DFT results

At the r2SCAN+rVV10 level, CuTiS2 (space group Pmn2_1, No. 31) (remark: the magnetic order is undecided) shows a largest atomic moment of 0.24 μB, a magnetisation of 0.00 T, a size of the spin polarisation at Fermi level of 0.00 % and a lead of parallel spins over the best other order of -2 meV per magnetic atom.